Calculated properties

ZrCuSn2 (P4/nmm) / r²SCAN / theoretical electronic band gap E_g with SOC included 0.00 eV
Pt₅Sn (C2/m, No. 12) / r²SCAN / theoretical electronic band gap E_g with SOC included 0.00 eV
ScPd₈Sb₂ (C2/m, No. 12) / r²SCAN / theoretical electronic band gap E_g with SOC included 0.00 eV
KTe₂I₈ (C2/m, No. 12) / r2SCAN+rVV10 / theoretical electronic band gap E_g with SOC included 0.00 eV
Na₂AgNpSe₄ (P2/m, No. 10) / r²SCAN / theoretical electronic band gap E_g with SOC included 0.00 eV
CuZnSn (F4̄3m, No. 216) / r²SCAN / theoretical electronic band gap E_g with SOC included 0.00 eV
LaPdPt₄ (P6̄m2, No. 187) / r²SCAN / theoretical electronic band gap E_g with SOC included 0.00 eV
MgIrSn (Pnma) / r²SCAN / theoretical electronic band gap E_g with SOC included 0.00 eV
AgCrI₄ (C2/m, No. 12) / r2SCAN+U+rVV10 / theoretical electronic band gap E_g with SOC included 0.00 eV
La₆MnBi₂ (P6̄2m, No. 189) / r2SCAN+rVV10 / theoretical electronic band gap E_g with SOC included 0.00 eV
ordered Tl₂Se₀.₅S₀.₅ (C2/m, No. 12) / r2SCAN+rVV10 / theoretical electronic band gap E_g with SOC included 0.00 eV
NiInNbS₃ (Cmcm, No. 63) / HSE / theoretical electronic band gap E_g with SOC included 0.00 eV